Simulation summary

slab model of the monoclinic ZrO2 (-111) surface (P21/c, free-standing, 6 cation layers), bare film, 1 Zr replaced by Ta and 1 O replaced by N per 44 Å², dopants one cation layer below the surface / r2SCAN+rVV10 (remark: not checked against measurements) / mean effective coordination number (ECoN) of Ta: 6.7 / mean tantalum bond length ⟨d⟩: 2.067 Å / mean Ta Bader charge: 2.92 e / mean cation coordination number of N: 4 / mean nitrogen bond length ⟨d⟩: 2.130 Å / mean N Bader charge: -1.63 e